(110)-oriented Pt5Ru3 surface (P4/mmm, no. 123), t_film = 5.8 Å by r²SCAN → workfunction 5.3 eV
As2PdY (P4/nmm, no. 129) by MACE-MPA-0 (machine-learned potential) → E_f -0.9 eV/atom